Relaxed structures from a DFT study of Al on C's site at the 30° Shockley partial in C (Fd-3m)

They can include metastable forms and reference structures, such as a clean host or a free molecule. Learned potentials proposed many of the starting structures, and made any amorphous part.

The defect in the perfect supercell (AlC575, charge +1, net moment 2 μB), relaxed in r2SCAN:
576
Lattice="13.0796 -12.3316 0 13.0796 12.3316 0 0 0 10.0687" pbc="T T T"
C 13.08 -10.789 0
C 14.532 -10.278 0.001
C 10.173 -8.73 0
C 14.529 -8.738 0.001
C 11.626 -8.22 0
C 15.98 -8.227 0.002
C 7.266 -6.677 0
C 11.623 -6.679 0.001
C 15.974 -6.686 0.004
C 8.719 -6.165 0
C 13.076 -6.167 0.001
C 17.423 -6.175 0.006
C 8.719 -4.623 0
C 13.073 -4.625 0.001
C 17.392 -4.627 0.024
C 5.815 -4.111 -0.001
C 10.171 -4.111 0
C 14.523 -4.112 0.003
C 18.834 -4.123 0.014
C 5.814 -2.569 -0.001
C 10.172 -2.57 0
C 14.527 -2.57 0.001
C 18.878 -2.563 0
C 23.258 -2.562 0.007
C 2.909 -2.056 -0.001
C 7.267 -2.057 0
C 11.624 -2.057 0
C 15.98 -2.055 0.002
C 20.336 -2.015 0.012
C 2.908 -0.515 0
C 7.267 -0.515 0
C 11.626 -0.516 0
C 15.982 -0.513 0.001
C 20.334 -0.473 0.017
C 24.71 -0.509 0
C 0.003 0.001 0
C 4.36 -0.003 0
C 8.72 -0.003 0
C 13.079 -0.002 0
C 17.436 0.003 0.001
C 21.802 0.014 0.004
C 4.358 1.538 0
C 8.721 1.538 0
C 13.081 1.539 0
C 17.437 1.545 0
C 21.8 1.554 0.002
C 5.812 2.05 0.001
C 10.175 2.049 0
C 14.534 2.054 0
C 18.89 2.062 0.001
C 23.255 2.061 0.001
C 5.809 3.59 0.002
C 10.178 3.589 0.001
C 14.535 3.595 0
C 18.892 3.602 0
C 7.265 4.104 0.002
C 11.631 4.105 0
C 15.988 4.111 0
C 20.346 4.113 0
C 7.259 5.644 0.008
C 11.635 5.646 0.001
C 15.989 5.652 -0.001
C 8.736 6.137 0.025
C 13.086 6.163 0
C 17.442 6.167 -0.001
C 13.09 7.705 0
C 17.442 7.708 -0.001
C 10.206 8.213 0.023
C 14.536 9.762 -0.001
C 11.632 10.278 0
C 8.84 7.623 0.206
C 12.353 -10.275 1.259
C 12.351 -8.735 1.259
C 16.709 -8.739 1.26
C 9.446 -8.218 1.259
C 13.803 -8.223 1.26
C 9.445 -6.677 1.259
C 13.8 -6.682 1.261
C 18.158 -6.686 1.262
C 6.54 -6.165 1.258
C 10.897 -6.165 1.259
C 15.25 -6.169 1.262
C 6.541 -4.623 1.258
C 10.896 -4.624 1.259
C 15.242 -4.626 1.267
C 19.609 -4.634 1.265
C 7.993 -4.111 1.258
C 12.348 -4.112 1.26
C 16.686 -4.113 1.27
C 21.079 -4.118 1.291
C 3.636 -2.569 1.258
C 7.993 -2.569 1.258
C 12.35 -2.57 1.259
C 16.703 -2.569 1.262
C 21.077 -2.561 1.264
C 5.088 -2.056 1.258
C 9.446 -2.057 1.258
C 13.803 -2.056 1.26
C 18.159 -2.053 1.261
C 22.529 -2.051 1.261
C 0.729 -0.513 1.259
C 5.087 -0.515 1.258
C 9.447 -0.516 1.258
C 13.805 -0.515 1.259
C 18.161 -0.508 1.261
C 22.528 -0.507 1.261
C 2.182 -0.001 1.259
C 6.54 -0.003 1.259
C 10.9 -0.004 1.258
C 15.258 0 1.259
C 19.612 0.018 1.268
C 23.982 0.003 1.259
C 2.18 1.54 1.259
C 6.54 1.537 1.259
C 10.902 1.536 1.259
C 15.259 1.541 1.259
C 23.98 1.545 1.259
C 19.615 1.555 1.263
C 7.993 2.049 1.259
C 3.632 2.052 1.259
C 12.355 2.051 1.258
C 16.712 2.057 1.259
C 21.072 2.062 1.261
C 7.994 3.589 1.262
C 12.358 3.592 1.259
C 16.714 3.598 1.258
C 21.072 3.602 1.259
C 5.083 4.105 1.26
C 9.454 4.09 1.267
C 13.81 4.108 1.258
C 18.166 4.113 1.259
C 9.463 5.617 1.282
C 13.813 5.649 1.258
C 18.167 5.654 1.258
C 6.535 6.159 1.263
C 10.912 6.156 1.264
C 15.264 6.165 1.258
C 10.939 7.702 1.28
C 15.266 7.707 1.258
C 12.374 8.22 1.266
C 16.717 8.221 1.258
C 12.361 9.763 1.26
C 13.811 10.277 1.258
C 13.08 -10.79 2.517
C 14.532 -10.277 2.518
C 10.172 -8.733 2.517
C 14.53 -8.736 2.518
C 11.624 -8.221 2.518
C 15.983 -8.224 2.518
C 7.266 -6.677 2.517
C 11.623 -6.68 2.518
C 15.98 -6.683 2.519
C 8.719 -6.165 2.517
C 13.075 -6.167 2.518
C 17.433 -6.169 2.52
C 8.719 -4.624 2.517
C 13.072 -4.625 2.52
C 17.43 -4.627 2.521
C 5.815 -4.11 2.516
C 10.171 -4.111 2.517
C 14.522 -4.112 2.521
C 18.886 -4.113 2.52
C 5.815 -2.569 2.517
C 10.171 -2.57 2.517
C 14.527 -2.57 2.519
C 18.89 -2.569 2.517
C 23.258 -2.567 2.519
C 2.91 -2.055 2.517
C 7.267 -2.057 2.517
C 11.624 -2.058 2.517
C 15.981 -2.054 2.519
C 20.345 -2.051 2.518
C 2.909 -0.514 2.517
C 7.267 -0.516 2.517
C 11.626 -0.517 2.517
C 15.983 -0.513 2.518
C 20.344 -0.507 2.519
C 24.709 -0.512 2.517
C 0.002 0.001 2.517
C 4.361 -0.002 2.517
C 8.72 -0.004 2.517
C 13.079 -0.003 2.517
C 17.436 0.002 2.519
C 21.799 0.005 2.518
C 4.36 1.539 2.518
C 8.721 1.536 2.518
C 13.081 1.538 2.517
C 17.438 1.544 2.518
C 21.799 1.546 2.518
C 10.177 2.045 2.519
C 5.813 2.051 2.518
C 14.534 2.054 2.517
C 18.89 2.062 2.519
C 23.253 2.058 2.517
C 5.812 3.592 2.518
C 10.18 3.582 2.522
C 14.536 3.594 2.517
C 18.892 3.602 2.518
C 7.266 4.104 2.519
C 11.632 4.102 2.519
C 15.988 4.11 2.517
C 20.345 4.114 2.518
C 7.266 5.645 2.521
C 11.639 5.643 2.521
C 15.991 5.652 2.516
C 8.722 6.155 2.523
C 13.089 6.162 2.518
C 17.442 6.167 2.516
C 8.726 7.701 2.548
C 13.097 7.705 2.521
C 17.444 7.708 2.516
C 10.184 8.221 2.522
C 14.544 8.22 2.518
C 14.539 9.762 2.517
C 11.632 10.277 2.517
C 12.353 -10.276 3.776
C 12.351 -8.735 3.776
C 16.711 -8.737 3.776
C 9.445 -8.219 3.776
C 13.804 -8.222 3.776
C 9.445 -6.678 3.776
C 13.802 -6.681 3.776
C 18.163 -6.683 3.777
C 6.54 -6.164 3.775
C 10.897 -6.166 3.776
C 15.254 -6.168 3.777
C 6.541 -4.623 3.775
C 10.896 -4.625 3.776
C 15.252 -4.626 3.777
C 19.617 -4.628 3.777
C 7.993 -4.111 3.776
C 12.347 -4.112 3.776
C 16.706 -4.112 3.777
C 21.073 -4.112 3.774
C 3.637 -2.569 3.775
C 7.993 -2.57 3.776
C 12.35 -2.571 3.776
C 16.709 -2.57 3.777
C 21.074 -2.567 3.775
C 5.089 -2.056 3.775
C 9.446 -2.057 3.776
C 13.802 -2.056 3.776
C 18.164 -2.055 3.776
C 22.529 -2.053 3.775
C 0.729 -0.514 3.775
C 5.088 -0.515 3.776
C 9.447 -0.517 3.776
C 13.805 -0.515 3.776
C 18.164 -0.512 3.776
C 22.527 -0.51 3.775
C 2.182 0 3.775
C 6.54 -0.002 3.776
C 10.901 -0.006 3.776
C 15.257 0 3.776
C 19.617 0.004 3.776
C 23.981 0.002 3.775
C 2.18 1.54 3.776
C 6.54 1.538 3.776
C 10.903 1.532 3.776
C 15.259 1.541 3.776
C 19.618 1.547 3.776
C 23.98 1.543 3.775
C 7.994 2.05 3.776
C 12.356 2.049 3.775
C 3.633 2.053 3.776
C 16.712 2.057 3.776
C 21.072 2.059 3.776
C 7.995 3.59 3.776
C 12.36 3.589 3.775
C 16.714 3.598 3.775
C 21.072 3.6 3.775
C 5.085 4.107 3.776
C 9.451 4.099 3.775
C 13.812 4.107 3.775
C 18.166 4.114 3.775
C 9.454 5.64 3.777
C 13.816 5.648 3.775
C 18.167 5.654 3.775
C 6.537 6.161 3.777
C 10.907 6.161 3.774
C 15.267 6.165 3.775
C 10.914 7.705 3.775
C 15.271 7.707 3.774
C 12.366 8.22 3.774
C 16.719 8.221 3.775
C 12.36 9.763 3.774
C 13.812 10.277 3.775
C 13.08 -10.79 5.034
C 14.533 -10.277 5.034
C 10.172 -8.732 5.034
C 14.531 -8.736 5.034
C 11.625 -8.22 5.034
C 15.984 -8.223 5.034
C 7.266 -6.677 5.034
C 11.623 -6.679 5.034
C 15.981 -6.682 5.035
C 8.719 -6.165 5.034
C 13.075 -6.167 5.034
C 17.434 -6.169 5.034
C 8.719 -4.624 5.034
C 13.073 -4.625 5.034
C 17.432 -4.626 5.034
C 5.815 -4.11 5.034
C 10.171 -4.111 5.035
C 14.523 -4.112 5.033
C 18.889 -4.113 5.035
C 5.814 -2.569 5.034
C 10.172 -2.57 5.035
C 14.528 -2.57 5.034
C 18.891 -2.569 5.036
C 23.259 -2.567 5.03
C 2.91 -2.055 5.033
C 7.267 -2.057 5.034
C 11.624 -2.057 5.035
C 15.982 -2.054 5.034
C 20.346 -2.051 5.034
C 2.909 -0.514 5.034
C 7.267 -0.516 5.034
C 11.626 -0.517 5.035
C 15.983 -0.513 5.034
C 20.345 -0.507 5.032
C 24.709 -0.512 5.033
C 0.003 0.001 5.033
C 4.361 -0.002 5.034
C 8.72 -0.004 5.034
C 13.079 -0.002 5.035
C 17.436 0.002 5.033
C 21.8 0.005 5.033
C 4.36 1.539 5.034
C 8.721 1.536 5.034
C 13.081 1.538 5.034
C 17.438 1.544 5.033
C 21.799 1.546 5.033
C 10.177 2.045 5.032
C 5.813 2.052 5.034
C 14.534 2.054 5.034
C 18.89 2.062 5.032
C 23.253 2.058 5.034
C 5.812 3.593 5.035
C 10.181 3.581 5.03
C 14.536 3.594 5.034
C 18.892 3.602 5.033
C 7.267 4.105 5.034
C 11.633 4.102 5.031
C 15.988 4.111 5.034
C 20.345 4.114 5.033
C 7.267 5.646 5.033
C 11.639 5.643 5.03
C 15.991 5.652 5.034
C 8.723 6.155 5.027
C 13.09 6.162 5.03
C 17.442 6.167 5.034
C 8.726 7.704 5.006
C 13.1 7.705 5.027
C 17.443 7.708 5.034
C 10.186 8.221 5.025
C 14.545 8.22 5.03
C 14.539 9.762 5.032
C 11.632 10.277 5.032
C 12.354 -10.275 6.292
C 12.351 -8.734 6.292
C 16.71 -8.738 6.293
C 9.446 -8.218 6.292
C 13.804 -8.222 6.293
C 9.445 -6.677 6.292
C 13.801 -6.681 6.292
C 18.16 -6.684 6.292
C 6.54 -6.164 6.293
C 10.898 -6.165 6.293
C 15.252 -6.168 6.292
C 6.541 -4.623 6.293
C 10.897 -4.624 6.293
C 15.245 -4.626 6.289
C 19.616 -4.632 6.292
C 7.993 -4.111 6.293
C 12.348 -4.111 6.293
C 16.691 -4.112 6.285
C 21.087 -4.12 6.254
C 3.636 -2.569 6.292
C 7.993 -2.569 6.293
C 12.35 -2.57 6.293
C 16.705 -2.568 6.292
C 21.079 -2.563 6.287
C 5.088 -2.056 6.293
C 9.446 -2.057 6.293
C 13.803 -2.056 6.293
C 18.161 -2.053 6.292
C 22.53 -2.051 6.288
C 0.73 -0.513 6.292
C 5.087 -0.515 6.293
C 9.447 -0.516 6.293
C 13.805 -0.515 6.293
C 18.162 -0.508 6.291
C 22.529 -0.507 6.289
C 2.182 -0.001 6.292
C 6.54 -0.003 6.293
C 10.9 -0.004 6.293
C 15.258 0 6.293
C 19.613 0.018 6.284
C 23.982 0.004 6.291
C 2.18 1.54 6.292
C 6.54 1.538 6.293
C 10.902 1.536 6.293
C 15.259 1.541 6.293
C 23.98 1.545 6.291
C 19.616 1.556 6.288
C 7.994 2.05 6.292
C 3.633 2.053 6.293
C 12.355 2.051 6.293
C 16.712 2.057 6.292
C 21.072 2.062 6.29
C 7.995 3.59 6.291
C 12.358 3.592 6.292
C 16.714 3.598 6.292
C 21.072 3.603 6.291
C 5.084 4.106 6.293
C 9.456 4.089 6.282
C 13.81 4.108 6.292
C 18.166 4.113 6.292
C 9.464 5.616 6.273
C 13.813 5.649 6.292
C 18.167 5.654 6.292
C 6.537 6.16 6.291
C 10.915 6.156 6.283
C 15.265 6.165 6.292
C 10.947 7.705 6.269
C 15.267 7.707 6.292
C 12.379 8.218 6.279
C 16.717 8.221 6.292
C 12.362 9.763 6.288
C 13.812 10.277 6.291
C 8.844 7.631 7.364
C 17.426 -6.174 7.548
C 17.399 -4.627 7.536
C 18.846 -4.12 7.543
C 23.26 -2.564 7.54
C 20.338 -2.016 7.541
C 20.335 -0.473 7.534
C 24.711 -0.509 7.549
C 0.004 0.001 7.55
C 21.802 0.015 7.546
C 21.8 1.554 7.548
C 18.89 2.062 7.55
C 10.178 3.588 7.549
C 7.263 5.648 7.546
C 11.636 5.645 7.548
C 8.742 6.135 7.517
C 13.087 6.163 7.549
C 13.091 7.705 7.548
C 10.216 8.208 7.509
C 11.632 10.278 7.548
C 13.08 -10.789 7.551
C 14.532 -10.278 7.551
C 10.173 -8.73 7.551
C 14.529 -8.737 7.551
C 11.626 -8.219 7.551
C 15.981 -8.226 7.551
C 7.266 -6.677 7.551
C 11.624 -6.678 7.551
C 15.976 -6.685 7.55
C 8.719 -6.165 7.551
C 13.076 -6.166 7.551
C 8.719 -4.623 7.551
C 13.073 -4.625 7.551
C 5.815 -4.111 7.551
C 10.171 -4.111 7.551
C 14.524 -4.111 7.551
C 5.814 -2.569 7.551
C 10.172 -2.57 7.551
C 14.527 -2.57 7.551
C 18.881 -2.563 7.554
C 2.909 -2.056 7.551
C 7.267 -2.057 7.551
C 11.625 -2.057 7.552
C 15.98 -2.055 7.551
C 2.908 -0.515 7.551
C 7.267 -0.515 7.551
C 11.626 -0.516 7.552
C 15.983 -0.513 7.551
C 4.361 -0.002 7.551
C 8.72 -0.003 7.552
C 13.079 -0.002 7.551
C 17.436 0.003 7.551
C 4.359 1.538 7.551
C 8.721 1.538 7.551
C 13.081 1.539 7.551
C 17.438 1.545 7.551
C 10.175 2.049 7.551
C 5.812 2.05 7.551
C 14.534 2.054 7.551
C 23.255 2.062 7.55
C 5.809 3.591 7.551
C 14.536 3.595 7.551
C 18.892 3.602 7.551
C 7.266 4.105 7.55
C 11.631 4.105 7.55
C 15.988 4.111 7.551
C 20.346 4.113 7.551
C 15.989 5.652 7.551
C 17.442 6.167 7.551
C 17.442 7.708 7.551
C 14.54 8.22 7.55
C 14.537 9.762 7.55
C 12.356 -10.272 8.81
C 12.352 -8.732 8.81
C 16.703 -8.746 8.811
C 9.446 -8.219 8.81
C 13.805 -8.222 8.81
C 9.445 -6.677 8.81
C 13.801 -6.681 8.811
C 18.137 -6.713 8.812
C 6.54 -6.165 8.81
C 10.898 -6.165 8.81
C 15.253 -6.168 8.811
C 19.579 -6.196 8.812
C 19.389 -4.7 8.823
C 6.541 -4.623 8.81
C 10.897 -4.624 8.81
C 15.245 -4.625 8.811
C 7.993 -4.111 8.81
C 12.349 -4.112 8.81
C 16.693 -4.111 8.812
Al 21.069 -4.115 8.802
C 3.636 -2.569 8.809
C 7.993 -2.569 8.81
C 12.35 -2.57 8.81
C 16.702 -2.568 8.811
C 21.073 -2.317 8.813
C 5.088 -2.056 8.81
C 9.446 -2.057 8.81
C 13.803 -2.056 8.81
C 18.158 -2.051 8.811
C 22.542 -2.016 8.808
C 0.728 -0.515 8.809
C 5.087 -0.515 8.81
C 9.446 -0.516 8.81
C 13.805 -0.515 8.81
C 18.16 -0.507 8.81
C 22.546 -0.474 8.809
C 2.18 -0.002 8.81
C 6.54 -0.002 8.81
C 10.9 -0.004 8.81
C 15.258 0 8.81
C 19.613 0.015 8.81
C 23.992 0.017 8.809
C 2.178 1.538 8.81
C 6.54 1.539 8.81
C 10.902 1.537 8.81
C 15.259 1.541 8.81
C 19.616 1.554 8.81
C 23.985 1.554 8.809
C 3.629 2.048 8.81
C 7.994 2.052 8.81
C 12.355 2.051 8.81
C 16.712 2.057 8.81
C 21.072 2.061 8.81
C 7.994 3.595 8.81
C 12.357 3.592 8.81
C 16.713 3.598 8.81
C 21.072 3.603 8.81
C 5.072 4.091 8.811
C 9.451 4.103 8.81
C 13.809 4.108 8.81
C 18.166 4.113 8.81
C 9.459 5.644 8.808
C 13.812 5.65 8.809
C 18.167 5.654 8.809
C 10.908 6.159 8.808
C 15.264 6.165 8.809
C 10.914 7.698 8.805
C 15.265 7.707 8.809
C 12.361 8.218 8.808
C 16.716 8.221 8.809
C 12.356 9.762 8.809
C 13.809 10.275 8.809
C 14.54 8.22 10.068
